DFT results

PBEsol gives Sn7Se6Te (C2/m) (on the lattice of Ge7Se6Te) a mean NN distance of 2.790 Å and an average distance from the Sn site to its 6 nearest neighbors of 2.809 Å.

rev-vdW-DF2 predicts that ottemannite Sn2S3 (+2.25% shear strain between [010] and [001]) has a mean NN distance of 2.584 Å, a shortest S nearest-neighbour distance of 2.524 Å and a first-shell S bond distance (max.) of 2.795 Å.

rev-vdW-DF2 predicts that MoZrSe4 (P-6m2) (on the lattice of ZrMoS4) has a mean NN distance of 2.581 Å and an average distance from the Se site to its 3 nearest neighbors of 2.581 Å.

r2SCAN gives NbBiLi2O6 (Fm-3m) (on the lattice of Li2TaNbO6) a mean NN distance of 2.104 Å and an average distance from the Bi site to its 6 nearest neighbors of 2.009 Å.

r2SCAN gives TiZrSiGe (Pmmm) (+3% uniaxial strain along [001], other dimensions held) a mean NN distance of 2.685 Å, a shortest Ti nearest-neighbour distance of 2.685 Å and a first-shell Ti bond distance (max.) of 3.097 Å.

PBEsol predicts that CdTe (Fm-3m) (on the lattice of SnTe) has a mean NN distance of 3.145 Å and an average distance from the Cd site to its 6 nearest neighbors of 3.145 Å.

r2SCAN predicts that InCuAg2 (P3m1) (+6.75% shear strain between [11-20] and [0001]) has a mean NN distance of 2.695 Å, a shortest In nearest-neighbour distance of 2.691 Å and a first-shell In bond distance (max.) of 3.171 Å.

r2SCAN predicts that TiZrSr2O6 (I4/m) (-2.25% uniaxial strain along [110], other dimensions held) has a mean NN distance of 2.090 Å, a shortest Ti nearest-neighbour distance of 1.927 Å and a first-shell Ti bond distance (max.) of 1.973 Å.

PBEsol gives Ga3Al2Sb3Bi2 (R3m) (+2% biaxial strain in the (0001) plane, other dimensions held) a mean NN distance of 2.704 Å, a shortest Ga nearest-neighbour distance of 2.671 Å and a first-shell Ga bond distance (max.) of 2.756 Å.

r2SCAN predicts that LaLuTa2O8 (P2) (on the lattice of YLuTa2O8) has a mean NN distance of 1.969 Å and an average distance from the La site to its 8 nearest neighbors of 2.415 Å.

PBE gives Ga6P5As (Pmm2) (+1.6% biaxial strain in the (100) plane, other dimensions held) a mean NN distance of 2.416 Å, a shortest P nearest-neighbour distance of 2.407 Å and a first-shell P bond distance (max.) of 2.426 Å.

PBEsol predicts that SnMgO2 (R-3m) (on the lattice of MgZnO2) has a mean NN distance of 2.048 Å and an average distance from the Sn site to its 6 nearest neighbors of 2.311 Å.

PBE gives Al3Y2BN6 (P3m1) (on the lattice of In2Al3BN6) a mean NN distance of 1.866 Å and an average distance from the Y site to its 4 nearest neighbors of 2.142 Å.

r2SCAN gives Mo3Al (Immm) (+1.5% shear strain between [010] and [001]) a mean NN distance of 2.657 Å, a shortest Al nearest-neighbour distance of 2.717 Å and a first-shell Al bond distance (max.) of 3.177 Å.

PBEsol predicts that Mg2Ni3Ga (R-3m) (+4.5% uniaxial strain along [1-100], other dimensions held) has a mean NN distance of 2.521 Å, a shortest Ni nearest-neighbour distance of 2.384 Å and a first-shell Ni bond distance (max.) of 2.930 Å.

r2SCAN predicts that perovskite-type Rh3YB (Pm-3m) (+4.5% biaxial strain in the (110) plane, other dimensions held) has a mean NN distance of 2.310 Å, a shortest B nearest-neighbour distance of 2.137 Å and a first-shell B bond distance (max.) of 2.183 Å.

PBE predicts that TiHf3C4 (Cmmm) (+1.5% shear strain between [010] and [100]) has a mean NN distance of 2.272 Å, a shortest Hf nearest-neighbour distance of 2.288 Å and a first-shell Hf bond distance (max.) of 2.323 Å.

PBEsol predicts that VNiSi4 (R-3m) (on the lattice of TiNiSi4) has a mean NN distance of 2.392 Å and an average distance from the V site to its 8 nearest neighbors of 2.572 Å.

rev-vdW-DF2 gives a nanosheet of Ge2SeTe (remark: doubtful) a mean NN distance of 2.653 Å.

PBE gives Al2InScO6 (R3) (-4.5% uniaxial strain along [0001], other dimensions held) a mean NN distance of 1.922 Å, a shortest Al nearest-neighbour distance of 1.876 Å and a first-shell Al bond distance (max.) of 1.960 Å.

PBE predicts that Al6Ni5Co (P2/m) (-2.4% biaxial strain in the (001) plane, other dimensions held) has a mean NN distance of 2.441 Å, a shortest Co nearest-neighbour distance of 2.429 Å and a first-shell Co bond distance (max.) of 2.464 Å.

PBE gives a nanosheet of W2Se3Te (+1.6% biaxial strain in its plane) a mean NN distance of 2.587 Å, a thickness between the outermost atoms of 3.526 Å, a shortest W nearest-neighbour distance of 2.550 Å and a first-shell W bond distance (max.) of 2.736 Å.

PBEsol predicts that a nanosheet of GaS (on the lattice of GaSe) has a mean NN distance of 2.381 Å, a thickness between the outermost atoms of 4.452 Å and an average distance from the S site to its 3 nearest neighbors of 2.381 Å.

PBEsol predicts that Zn4Mn3Ta (Cmmm) (+1.5% biaxial strain in the (100) plane, other dimensions held) has a mean NN distance of 2.614 Å, a shortest Ta nearest-neighbour distance of 2.623 Å and a first-shell Ta bond distance (max.) of 2.801 Å.